DFT results

MgZrRhGa in F-43m by r2SCAN → bulk modulus 124 GPa
beta1-K2ThF6 by r2SCAN → elastic constant (C11) 73.6 GPa, elastic constant (C12) 37.7 GPa, elastic constant (C13) 24.8 GPa, elastic constant (C33) 136 GPa, elastic constant (C44) 17.6 GPa
CaAu3In2 in P6/mmm by r2SCAN → unscreened plasma energy of free electrons 5.43 eV, least unscreened plasma energy over polarisations 4.44 eV, lowest plasmon 10.88 eV, plasmonic quality −ε1/ε2 at 633 nm 0.77, sunlight absorbed by an opaque piece 30 %, daylight through a 10 nm film 32 %
NaGaBr4 (sodium tetrabromogallate) in Pnma by r2SCAN → r2SCAN gap without the coupling 4.08 eV
K2AuTaSe4 in Fddd by r²SCAN+rVV10 → energy above hull 2 meV/atom, cohesive energy 4.11 eV/atom, density 5.46 g/cm³, formation energy with spin-orbit coupling -1.005 eV/atom
BaSc4Zn5 in P4/mmm by r2SCAN → mean Bader basin volume (Ba) 27.4 Å³, mean Bader basin volume (Sc) 12.6 Å³, mean Bader basin volume (Zn) 25.7 Å³
C10H15N9Zn in P-1 by r²SCAN+rVV10 → mean Bader basin volume (Zn) 10.5 Å³, mean Bader basin volume (C) 9.2 Å³, mean Bader basin volume (N) 14.3 Å³, mean Bader basin volume (H) 6.2 Å³
CuScSnTe3 in Pnma by r²SCAN+rVV10 → electrons per atom (filled shells, Sn 5p) 1.8, electrons per atom (filled shells, Te 5s) 1.8, band centre from the valence band top (filled shells, Te 5s) -11.46 eV, electrons per atom (filled shells, Te 5p) 4.6, band centre from the valence band top (filled shells, Te 5p) -2.93 eV
NiTa2O6 (nickel tantalate) in P321 by r²SCAN+U → log moment slope with log volume 0.03, hydrostatic bulk modulus 226 GPa
Sc6O5 in C2/m by HSE06 → computed band gap 0.00 eV
Li4FeNbTe2O12 in P1 by r²SCAN+U → mean Bader basin volume (Li) 3.0 Å³, mean Bader basin volume (Fe) 7.6 Å³, mean Bader basin volume (Nb) 8.9 Å³, mean Bader basin volume (Te) 8.3 Å³, mean Bader basin volume (O) 13.2 Å³
C2H3Cl3 in Pnma by HSE06 → computed least direct gap 6.11 eV, computed band gap with spin-orbit coupling 6.11 eV
Ba5SrZn6 in Cmmm by r2SCAN → wavelength (dip in reflectance) 660 nm, reflectance (dip in reflectance) 53 %
V2WCr3 in Cmmm by r2SCAN → bulk modulus 169 GPa
YMn4Ga8 in I4/mmm by r2SCAN → plasma frequency 1.77 eV, rms Fermi velocity 2.09 ×10⁵ m/s, resistivity times mean free path 35.8 ×10⁻¹⁶ Ω m², lowest plasma frequency 1.67 eV, highest plasma frequency 1.82 eV, resistivity times mean free path along best axis 33.5 ×10⁻¹⁶ Ω m²
Ba2NiCuN in P4/mmm by r2SCAN → formation energy -0.29 eV per atom